Task: estimate the LDA result for MgZrO3 in Amm2 (remark: without LO-TO splitting).
Answer: highest phonon wavenumber at q = 0 (without LO–TO splitting) 720 cm-1

Task: estimate the PBE result for Y2ScInN4 in No. 119 (remark: without LO-TO splitting).
Answer: highest phonon wavenumber at q = 0 (without LO–TO splitting) 464 cm-1

Task: estimate the PBE result for SnSrHf2O6 in No. 38 (remark: without LO-TO splitting).
Answer: highest phonon wavenumber at q = 0 (without LO–TO splitting) 739 cm-1

Task: estimate the EAM (force field) result for TaTiMo2 in No. 10 (remark: without LO-TO splitting).
Answer: highest phonon wavenumber at q = 0 (without LO–TO splitting) 275 cm-1

Q: What does PET-OMat-S (machine-learned potential) give for TaHfC2 in No. 187 (remark: without LO-TO splitting)?
A: The highest phonon wavenumber at q = 0 (without LO–TO splitting) is 648 cm-1.

Q: What does Stillinger-Weber (force field) give for Zn4S2SeTe in P3m1 (remark: without LO-TO splitting)?
A: The highest phonon wavenumber at q = 0 (without LO–TO splitting) is 429 cm-1.

Q: What does LDA give for TiNbGa2 in Pmmm (-2.25% biaxial strain in the (001) plane) (remark: without LO-TO splitting)?
A: The highest phonon wavenumber at q = 0 (without LO–TO splitting) is 291 cm-1.

Task: estimate the PBE+D3(BJ) result for InGa3Se3S in No. 156 (+1.5% uniaxial strain along [0001], other dimensions held) (remark: without LO-TO splitting).
Answer: highest phonon wavenumber at q = 0 (without LO–TO splitting) 299 cm-1

Task: estimate the CHGNet 0.3.0 (machine-learned potential) result for MgZn in Pmma (remark: without LO-TO splitting).
Answer: highest phonon wavenumber at q = 0 (without LO–TO splitting) 204 cm-1

Task: estimate the PBE result for CdIn4As4Se in No. 160 (remark: without LO-TO splitting).
Answer: highest phonon wavenumber at q = 0 (without LO–TO splitting) 211 cm-1

Task: estimate the PBEsol result for ordered Cd0.25Zn0.75O in No. 156 (+4.5% uniaxial strain along [0001], other dimensions held) (remark: without LO-TO splitting).
Answer: highest phonon wavenumber at q = 0 (without LO–TO splitting) 522 cm-1

Task: estimate the PBE result for InAlNSb in No. 25 (remark: without LO-TO splitting).
Answer: highest phonon wavenumber at q = 0 (without LO–TO splitting) 698 cm-1